Simulation summary

Compound, Space group, Theory, Result
K2MoSe4, Pnma, r2SCAN+rVV10, frequency of the lowest-lying optical mode 21 cm^-1; highest zone-centre vibrational frequency including the LO shift 367 cm^-1; frequency of K vibrating in phase with its periodic images 98 cm^-1
ZrBr₂ (zirconium bromide), "P6₃/mmc, hexagonal", r2SCAN+rVV10, frequency of the lowest-lying optical mode 20 cm^-1; highest zone-centre vibrational frequency including the LO shift 276 cm^-1
NaSnP (sodium tin phosphide), "R3m, rhombohedral", r2SCAN+rVV10, frequency of the lowest-lying optical mode 103 cm^-1; highest zone-centre vibrational frequency including the LO shift 326 cm^-1; frequency of Na vibrating in phase with its periodic images 122 cm^-1
delafossite CuScO2, R-3m, r2SCAN+rVV10, frequency of the lowest-lying optical mode 138 cm^-1; highest zone-centre vibrational frequency including the LO shift 754 cm^-1
Ta2O3(C2O4)2, C2/m, r2SCAN+rVV10, frequency of the lowest-lying optical mode 70 cm^-1; highest zone-centre vibrational frequency including the LO shift 1795 cm^-1; total width of the hyperbolic bands 733 cm^-1; ω_min of the polar optical modes 118 cm^-1
Ca3AsCl3, Pm-3m, r2SCAN+rVV10, frequency of the lowest-lying optical mode 74 cm^-1; negative-permittivity bandwidth in the 30–330 cm⁻¹ range 93 cm^-1
Ni₂ScB₂C, "I4/mmm, tetragonal", r²SCAN, frequency of the lowest-lying optical mode 149 cm^-1; maximum zone-center phonon frequency without the nonanalytic correction 1339 cm^-1; rms vibrational wavenumber 498 cm^-1
Th₂N₂Te, "I4/mmm, tetragonal", r2SCAN+rVV10, frequency of the lowest-lying optical mode 67 cm^-1; highest zone-centre vibrational frequency including the LO shift 616 cm^-1; total width of the hyperbolic bands 260 cm^-1
Bi(BF4)F2, P21, r2SCAN+rVV10, frequency of the lowest-lying optical mode 34 cm^-1; highest zone-centre vibrational frequency including the LO shift 1215 cm^-1; total width of the hyperbolic bands 532 cm^-1; ω_min of the polar optical modes 73 cm^-1
AlNaSeS, "Cc, monoclinic", r2SCAN+rVV10, frequency of the lowest-lying optical mode 72 cm^-1; highest zone-centre vibrational frequency including the LO shift 499 cm^-1; frequency of Na vibrating in phase with its periodic images 158 cm^-1
KPaO₃ (potassium protactinium oxide), "Pnma, orthorhombic", r2SCAN+rVV10, frequency of the lowest-lying optical mode 34 cm^-1; highest zone-centre vibrational frequency including the LO shift 826 cm^-1; frequency of K vibrating in phase with its periodic images 129 cm^-1
Rb₂PtSe₂ (rubidium platinum selenide), "Immm, orthorhombic", r2SCAN+rVV10, frequency of the lowest-lying optical mode 52 cm^-1; highest zone-centre vibrational frequency including the LO shift 230 cm^-1
K₂Ni₃Te₄ (potassium nickel telluride), "Fmmm, orthorhombic", r2SCAN+rVV10, frequency of the lowest-lying optical mode 63 cm^-1; highest zone-centre vibrational frequency including the LO shift 266 cm^-1
Cs₂K₈U₅O₂₀ (cesium potassium uranium oxide), "I4/mmm, tetragonal", r2SCAN+rVV10, frequency of the lowest-lying optical mode 11 cm^-1; highest zone-centre vibrational frequency including the LO shift 787 cm^-1; frequency of K vibrating in phase with its periodic images 124 cm^-1
Cs₂Hg₃Sn₂S₈ (cesium mercury tin sulfide), "P1̄, triclinic", r2SCAN+rVV10, frequency of the lowest-lying optical mode 27 cm^-1; highest zone-centre vibrational frequency including the LO shift 371 cm^-1
CaUO₄ (calcium uranium oxide), "R3̄m, rhombohedral", r2SCAN+rVV10, frequency of the lowest-lying optical mode 165 cm^-1; highest zone-centre vibrational frequency including the LO shift 760 cm^-1; total width of the hyperbolic bands 449 cm^-1
2H-MoSe₂, -, r2SCAN+rVV10, frequency of the lowest-lying optical mode 18 cm^-1; highest zone-centre vibrational frequency including the LO shift 356 cm^-1
TaO₂F, "Pmma, orthorhombic", r2SCAN+rVV10, frequency of the lowest-lying optical mode -46 cm^-1; highest zone-centre vibrational frequency including the LO shift 1052 cm^-1
KNaCl₂ (potassium sodium chloride), "Imma, orthorhombic", r2SCAN+rVV10, frequency of the lowest-lying optical mode 45 cm^-1; highest zone-centre vibrational frequency including the LO shift 251 cm^-1; frequency of Na vibrating in phase with its periodic images 126 cm^-1
Y₃Ni₄In₁₃ intermetallic, "Pm3̄n, cubic", r²SCAN, frequency of the lowest-lying optical mode 37 cm^-1; maximum zone-center phonon frequency without the nonanalytic correction 223 cm^-1; frequency of Y vibrating in phase with its periodic images 119 cm^-1
SnF₂ (tin fluoride), "Fm3̄m, cubic", r²SCAN, frequency of the lowest-lying optical mode -85 cm^-1
Cs₃BiF₆ (cesium bismuth fluoride), "Fm3̄m, cubic", r2SCAN+rVV10, frequency of the lowest-lying optical mode -93 cm^-1
Sc6Rh30Ge19, P-6, r²SCAN, frequency of the lowest-lying optical mode 47 cm^-1; maximum zone-center phonon frequency without the nonanalytic correction 305 cm^-1; frequency of Sc vibrating in phase with its periodic images 122 cm^-1
Tl3InCl4, Pmm2, r2SCAN+rVV10, frequency of the lowest-lying optical mode 11 cm^-1; highest zone-centre vibrational frequency including the LO shift 197 cm^-1
PbICl, "Pnma, orthorhombic", r2SCAN+rVV10, frequency of the lowest-lying optical mode 14 cm^-1; highest zone-centre vibrational frequency including the LO shift 205 cm^-1
Tl₂Na₂OBr₂, "I4/mmm, tetragonal", r2SCAN+rVV10, frequency of the lowest-lying optical mode 37 cm^-1; highest zone-centre vibrational frequency including the LO shift 421 cm^-1; frequency of Na vibrating in phase with its periodic images 188 cm^-1
ThOsC₆N₆, "P312, trigonal", r2SCAN+rVV10, frequency of the lowest-lying optical mode 45 cm^-1; highest zone-centre vibrational frequency including the LO shift 2184 cm^-1; total width of the hyperbolic bands 129 cm^-1; ω_min of the polar optical modes 45 cm^-1
KLi₃Se₂ (potassium lithium selenide), "C2/m, monoclinic", r2SCAN+rVV10, frequency of the lowest-lying optical mode 55 cm^-1; highest zone-centre vibrational frequency including the LO shift 521 cm^-1; total width of the hyperbolic bands 235 cm^-1
Zr2MoO6F2, Cmm2, r2SCAN+rVV10, frequency of the lowest-lying optical mode 94 cm^-1; highest zone-centre vibrational frequency including the LO shift 970 cm^-1
Na4Tl15Te20, I4, r2SCAN+rVV10, frequency of the lowest-lying optical mode 23 cm^-1; maximum zone-center phonon frequency without the nonanalytic correction 154 cm^-1; frequency of Na vibrating in phase with its periodic images 84 cm^-1
cubic PbCsCl₃, "Pm3̄m, cubic", r2SCAN+rVV10, frequency of the lowest-lying optical mode 20 cm^-1; frequency of the highest phonon mode 241 cm^-1
Bi₂O₆C₄, "C2/m, monoclinic", r2SCAN+rVV10, frequency of the lowest-lying optical mode 51 cm^-1; highest zone-centre vibrational frequency including the LO shift 1812 cm^-1; total width of the hyperbolic bands 491 cm^-1; ω_min of the polar optical modes 90 cm^-1